Calculated properties

An O atom (bonded to 2 O, and to Ru of the surface) of intact adsorbed O3 on Ru(0001) with 1 ML of H in fcc sites (adsorbate coverage of 0.99 per nm²) was studied in PBEsol ΔSCF on r2SCAN+rVV10 geometries (remark: not checked against measurements; at best metastable, as a reacted form is lower; a bond of the surface opens), where its core-level O 1s binding-energy shift (relative to O bonded to 2 O in gaseous O3, after adding the adsorbate-free surface's work function) equals -8.93 eV.
Within rev-vdW-DF2, decomposition of surface-bound CH$_{2}$CCH to CH$_{2}$C* and CH* on Ru/Si-terminated CsCl-type RuSi (110) (remark: this method missed its lab check) is found to have an activation energy from the adsorbed reactant of 0.88 eV.
A Sc$_\text{Si}$ center in low quartz (SiO$_{2}$) (charge +1, spin 1, about C1 symmetry, nucleus: O with 2 Si at 1.61 Å, 2.57 Å from the atom with the most spin) was studied in HSE (remark: a lower, rearranged state exists), where its spin-up minus spin-down p occupation in the atom's PAW sphere equals 0.022 electrons.
an isolated pair of neutral Ne and Re atoms (lowest electronic state found, head-on collision, by centre-of-mass energy) was studied in scalar-relativistic r2SCAN (remark: not checked against measurements), where its minimum internuclear distance at a collision energy of 300 eV equals 0.721 angstrom, its minimum internuclear distance at a collision energy of 1000 eV equals 0.515 angstrom and its minimum internuclear distance at a collision energy of 3000 eV equals 0.3523 angstrom.
the bond scission of adsorbed CH$_{2}$OH that gives CH$_{2}$* and OH* on Si-terminated C54-type TiSi$_{2}$(111) was studied in RPBE//rev-vdW-DF2, where its activation energy from the adsorbed reactant equals 0.71 eV.
Within r2SCAN+rVV10, wurtzite AlN with Sr on 4.17% of the cation sites and Hf on 4.17% of the cation sites (stress-free, one quasi-random Al44Sr2Hf2N48 cell) is found to have a mean Al charge state from Bader partitioning, positive for electron loss of 2.50 e, a mean Sr charge state from Bader partitioning, positive for electron loss of 1.40 e, a mean Hf charge state from Bader partitioning, positive for electron loss of 2.35 e and a mean N charge state from Bader partitioning, positive for electron loss of -2.44 e.
one He atom on free-standing monolayer h-BN with a four-atom hole (one N and its three neighbours) whose 6 rim atoms each carry one H was studied in transition-state theory on rev-vdW-DF2 on r2SCAN+rVV10 geometries (remark: not checked against measurements; rough, by a factor of ten or more; no tunnelling), where its common logarithm of the passage rate in s⁻¹ through one opening from gas at 1 bar and 25 °C equals 2.0 and its common logarithm of the passage rate in s⁻¹ through one opening from gas at 1 bar and 400 °C equals 4.9.
Within r2SCAN+rVV10//rev-vdW-DF2, the reaction Ta(CH3O)3* → Ta(CH3O)2* + CH3O* on Si-terminated TaSi2(10-12) (remark: this method puts whole depositions too far uphill; the surface itself rearranges) is found to have an energy of reaction with all species adsorbed separately of -0.33 eV.
Within r2SCAN ΔSCF on r2SCAN+rVV10 geometries, a C atom (in C3H9Si; bonded to 3 H and Si; C-Si 1.85 Å; one of 2 alike) of the adsorbed product of the step SiMe3Cl → SiMe3* + Cl* on bare α-Al2O3(0001) (coverage 0.73 per nm²) (remark: its lab check passed, but had no case like this; the product may have lower forms) is found to have a C 1s BE (vs. E$_{vac}$ of the adsorbate-free surface, one-point calibration to experiment) of 288.36 eV.
Within optB88-vdW//rev-vdW-DF2, Ru(CO)$_{3}$* → Ru(CO)$_{2}$* + CO* on Al-terminated RuAl(100) (remark: this method puts whole depositions too far uphill) is found to have an energy of reaction with all species adsorbed separately of 0.87 eV.
HfO$_{2}$ in the polar orthorhombic Pca2_1 phase ((111) film, +1% biaxial strain, single domain, axis 1 = long axis, axis 3 ∥ P (fluorite reference)) was studied in r2SCAN+rVV10, where its clamped-ion piezoelectric constant e33 equals 0.62 C/m², its internal-strain part of the piezoelectric stress constant e33 equals -1.96 C/m² and its clamped-ion C33 equals 445 GPa.
The reaction N-H* + HfCl4 → N-HfCl3* + HCl on Si$_{3}$N$_{4}$ (amorphous, 4.3 F and 4.3 NH per nm² of surface) (A = 1.16 nm², P = 10 Pa) was studied in transition-state theory on ωB97M-V//r2SCAN+rVV10 (remark: not checked against measurements; its edge-sharing tetrahedra may be unusually reactive; one patch of a glass that a learned potential made; the slab has a lower form; with estimated vibrations), where its E$_{A}$ (Arrhenius) for volatile product desorption at 250 °C equals 0.32 eV and its decadic logarithm of the rate constant for release of the gaseous product from the surface in s⁻¹ at 250 °C equals 11.7.
t-HfO$_{2}$:Sm (P42/nmc) with 18.8% Sm on the cation sublattice and 4.69% charge-compensating V_O on the O sublattice (zero external stress, random alloy modelled by one Hf$_{26}$Sm$_{6}$O$_{61}$ SQS) was studied in r2SCAN+rVV10 (remark: the tetragonal cell is distorted, and is tetragonal only on average; nearer to cubic than to tetragonal), where its cell volume per cation equals 34.04 Å3.
the nitrogen-on-oxygen substitutional defect in amorphous indium-gallium-zinc oxide (In:Ga:Zn molar ratio of 1:4:1) (O site, originally CN = 3 with r(O–Ga) = 1.83, 1.92, 2.15 Å, E$_{C}$ − E$_{F}$ = 0, w.r.t. ½N$_{2}$ and ½O$_{2}$) was studied in HSE (remark: a learned potential made the glass; not checked against measurements, and a related check on crystals missed; one site in one model), where its formation energy of the defect in the -1 charge state equals 3.35 eV.
Within RPBE+D4, Al substituting for Sc at the coincidence interface of Al3Sc(111) with two sheets of graphene (one antisite defect per 0.87 nm², 3:16 surface-cell match, 30° rotation, graphene strains of 1.8% and 1.8%) (remark: not checked against measurements; an idealized interface, with no sites tried inside the graphene) is found to have an energy of the solute at its most stable segregation site minus that on a substitutional site in bulk Al$_{3}$Sc of -0.70 eV.
Within PBE0-D4//rev-vdW-DF2, solid Fe(C7H16N3)2(tmeda) (C7H16N3 has SMILES CC(C)[N-]N=NC(C)(C)C) (molecular crystal, sp. gr. C2/c, Z(primitive) = 2) (remark: the same calculation in rev-vdW-DF2 missed its lab check on differences between like compounds) is found to have a sublimation energy excluding zero-point and thermal contributions of 117.2 kJ mol⁻¹, a heat of sublimation at 298 K (approximated as static energy − 2RT) of 112.2 kJ mol⁻¹ and a static sublimation energy (D4 dispersion term only) of 135.9 kJ mol⁻¹.
Within CCSD(T)//ωB97X-D3(BJ), gaseous HfMeCl (name: chloro(methyl)hafnium) (remark: not checked against measurements; spin-contaminated) is found to have a vertical ionization energy of 7.34 eV, an adiabatic ionization energy (AIE) of 7.03 eV, a vertical electron affinity EA_v of 0.75 eV and an AEA of 0.89 eV.
A Zn atom (bonded to 5 O at 1.98 to 2.43 Å) in a-InZnO (In:Zn = 1:3) (undefected host, quenched structure no. 3) was studied in r²SCAN (remark: such values missed their lab check; a learned potential made the glass), where its ⁶⁷Zn quadrupole coupling constant (C_Q) equals -20.1 MHz and its quadrupolar asymmetry parameter η$_{Q}$ equals 0.58.
A Ga atom (neighbours O at 1.78, 1.84, 1.85 and 1.86 Å; nearest metal Ga at 2.80 Å; 2.35 Å from the defect) at an O vacancy (charge +2; the missing O was bonded to 3 Ga; nearest metals Ga at 2.2 Å, Ga at 2.4 Å, Ga at 2.7 Å, Ga at 3.4 Å and Ga at 3.5 Å) in non-crystalline Ga$_{2}$O$_{3}$ was studied in LAK ΔSCF on r2SCAN geometries (remark: not checked against measurements; a learned potential made the glass; without the cell's charged background, about 0.2 eV higher per unit of positive charge), where its Ga 2p BE shift vs. mean Ga BE of the defect-free film equals 0.16 eV.
the decomposition of surface-bound Si$_{2}$H$_{6}$ to surface-bound SiH$_{3}$SiH$_{2}$ and H on Mo(110) with 10.7 coadsorbed O atoms per nm² (lateral cell area: 1.12 nm²) was studied in harmonic transition-state theory on r2SCAN+rVV10//rev-vdW-DF2 (remark: the same calculation in rev-vdW-DF2 missed its lab check on clean surfaces' barriers; the layer has a lower arrangement that the search missed; the barrier may be too low, as DFT didn't follow the whole path; any barrier to entering the layer is left out), where its log10 of the reactive sticking probability at 300 °C, assuming no blocking by the layer equals 0.0.
Within HSE06 on r2SCAN geometries, an O atom (bonded to 2 In and 1 Ga; 2.92 Å from the defect) at interstitial H (charge -1; as H on metal; nearest metals Ga at 1.8 Å, In at 2.1 Å, Zn at 2.6 Å, Zn at 2.7 Å and In at 3.0 Å) in amorphous indium gallium zinc oxide with an atomic ratio of In:Ga:Zn = 2:1:1 (remark: such values missed their lab check; a learned potential made the glass; usually not the lowest form at this charge) is found to have a C_Q(¹⁷O) of 4.17 MHz.
the inward C diffusion step at the CoAl(110) surface terminated by Al and Co (1.5 × 10¹⁴ C atoms/cm², from the preferred adsorption site to the preferred site up to 2.15 Å below the surface) was studied in RPBE on rescaled rev-vdW-DF2 geometries (remark: not checked against measurements), where its zero-point-exclusive overall barrier height equals 1.32 eV.
A Si atom (bonded to 3 O at 1.61 to 1.64 Å and 1 N at 1.73 Å; 0.8 Å into the amorphous SiO2 from the interface) in a stack of atomistic model 2 of a layer of SiO$_{2}$ on top of Si$_{3}$N$_{4}$ was studied in PBEsol ΔSCF on HSE06 geometries (remark: atoms' shifts narrowly missed their lab check; one small model of the interface; the frozen core made Si's shifts 12% too large in test molecules; includes this model's interface dipole), where its ΔBE(Si 2p) vs. the amorphous Si$_{3}$N$_{4}$ interior mean equals 1.22 eV, its initial-state Si 2p core-level shift with respect to the average line position inside the a-Si$_{3}$N$_{4}$ equals 0.64 eV and its final-state screening component of the Si 2p XPS shift from the mean line in the bulk-like region of the amorphous Si$_{3}$N$_{4}$ equals 0.58 eV.
Within r2SCAN with semicore states, an O atom (bonded to 2 Ga and 1 Zn at 1.82 to 1.94 Å) in a-GaZnO (Ga:Zn = 1:2) (undefected host, quenched structure no. 2) (remark: such values missed their lab check; a learned potential made the glass) is found to have a C_Q(¹⁷O) of 4.57 MHz.